According to PBEsol, CuPdSn6 intermetallic (No. 148) (keeping the CuAuSn6 lattice) has a density of states within about 0.2 eV of the Fermi energy of 0.464 states/eV per atom.
At the HSE06 level, palladium sulfide (Pd2S) (No. 194) shows a density of states within about 0.2 eV of the Fermi energy of 0.416 states/eV per atom.
At the PBEsol level, calcium yttrium selenide (CaYSe2) (No. 166) shows a density of states within about 0.2 eV of the Fermi energy of 0.360 states/eV per atom and an average vF of 6.449 10⁵ m/s.
According to WC, Sr2Zn3Al intermetallic (No. 187) (-2% (11-20) biaxial strain) has a density of states within about 0.2 eV of the Fermi energy of 0.648 states/eV per atom.
According to HISS, Ag2CuSn2 intermetallic (No. 139) has a density of states within about 0.2 eV of the Fermi energy of 0.291 states/eV per atom.
At the LAK level, LaPdAs (P-6m2) shows a density of states within about 0.2 eV of the Fermi energy of 0.262 states/eV per atom and an average vF of 3.040 10⁵ m/s.
At the r2SCAN level, cadmium rhodium hydride (CdRhH6) (No. 148) shows a density of states within about 0.2 eV of the Fermi energy of 0.117 states/eV per atom.
At the HSE06 level, tantalum germanide (Ta7Ge) (No. 200) (keeping the V7Ge lattice) shows a density of states within about 0.2 eV of the Fermi energy of 0.620 states/eV per atom, a Hill-averaged shear modulus GH of 176.5 GPa, an aggregate Young's modulus Y (VRH) of 479.0 GPa, a stiffness matrix element C11 of 827.8 GPa, a stiffness matrix element C12 of 422.2 GPa and a stiffness matrix element C44 of 160.9 GPa.
At the r2SCAN level, RhAg2Cu3 intermetallic (No. 156) shows a density of states within about 0.2 eV of the Fermi energy of 0.599 states/eV per atom.
According to PBEsol, Na2Nb2SeS5 (Cm) (on the lattice of Ag2Nb2SeS5) has a density of states within about 0.2 eV of the Fermi energy of 0.208 states/eV per atom.
At the r2SCAN level, Ti3Ru2Mg3 intermetallic (No. 189) (keeping the Ti3Ru2In3 lattice) shows a density of states within about 0.2 eV of the Fermi energy of 0.838 states/eV per atom.
According to LDA, Ga4NAs2P (No. 160) (under 5 GPa) has a density of states within about 0.2 eV of the Fermi energy of 0.062 states/eV per atom.
At the r2SCAN level, NbMoB2 (Amm2) shows a density of states within about 0.2 eV of the Fermi energy of 0.373 states/eV per atom and an average vF of 5.736 10⁵ m/s.
According to SOGGA11, VAsSiO (Pmma) (on the lattice of CrAsSiO) has a density of states within about 0.2 eV of the Fermi energy of 0.645 states/eV per atom, a spin polarization near the Fermi level of 46.13 % and a largest local spin magnetic moment μ_spin of 1.254 μB.
According to r2SCAN, TaCoCu4 (F-43m) has a density of states within about 0.2 eV of the Fermi energy of 0.367 states/eV per atom, a Hill-averaged shear modulus GH of 77.90 GPa, an aggregate Young's modulus Y (VRH) of 207.5 GPa, a stiffness matrix element C11 of 331.8 GPa, a stiffness matrix element C12 of 142.9 GPa and a stiffness matrix element C44 of 68.48 GPa.
At the MS0 level, W6PtRh intermetallic (No. 123) shows a density of states within about 0.2 eV of the Fermi energy of 0.846 states/eV per atom.